Compound  Space group  Case  Theory  Remark  Result
LiMg$_{7}$  P$\bar{6}$m2  neutral Mg$_{\mathrm{Li}}$ center, under +0.5% of biaxial strain in the (0001) plane, 48-atom cell  DFT (PBEsol)  -  avg. 1NN radial relaxation around the defect (+ outward, − inward) 0.021 Å; maximum host-atom displacement Δr$_{max}$ 0.025 Å
BiPd  P63/mmc  (10-10) surface, 7.4 Å film  DFT (PBEsol)  -  mean nearest-neighbour (NN) spacing 2.775 Å; film thickness t from the outermost nuclear positions 5.846 Å; shortest interatomic distance 2.772 Å
(110)-oriented CsCl-type cobalt aluminide surface  -  10.0 Å film  DFT (PBE)  -  work function Φ 5.0 eV
hafnium dioxide  -  (100) thin film, about 8 Å thick, with Se for the outermost O  DFT (r2SCAN)  -  ionisation energy 6.0 eV
silicon dioxide  -  (110) thin film, about 12 Å thick, with Se for the outermost O  HSE06@PBE  -  calculated band-gap energy 3.8 eV
Na$_{2}$TaNbO$_{6}$  R$\bar{3}$  neutral Na$_{\mathrm{Ta}}$ center, 40-atom cell, from the pure elements  DFT (PBE)  doubtful: it includes the strain energy of another functional's geometry  energy of formation 14.0 eV
rhombohedral indium monoselenide  -  free-standing 2D crystal, 1 layer  MACE-MPA-0+D3(BJ) (machine-learned potential)  -  enthalpy of formation -0.4 eV/atom
(11$\bar{2}$0)-oriented AlB2-type ThAl$_{2}$ surface  -  4.4 Å film  DFT (PBEsol)  -  work function Φ 4.1 eV
GaAlSb$_{2}$  R3m  -  PET-OMAD-S+D3(BJ) (machine-learned potential)  -  cell volume per atom 28 A^3/atom
SiGe  P21/m  neutral Ge interstitial, under +2% of biaxial strain in the (001) plane ({110} on the underlying cubic axes), 64-atom cell, Ge-rich  DFT (PBEsol)  doubtful  energy of formation 3.1 eV
(100)-oriented In$_{3}$GaTe$_{2}$Se$_{2}$ surface  C2  8.2 Å film  MACE-MPA-0 (machine-learned potential)  -  surface energy σ 0.1 J m⁻²
ZrSn$_{2}$GeO$_{8}$  I$\bar{4}$  -  DFT (PBE)  -  calculated largest gap near E$_{F}$ 1.873 eV; calculated E$_{LUMO}$ − E$_{HOMO}$ 1.873 eV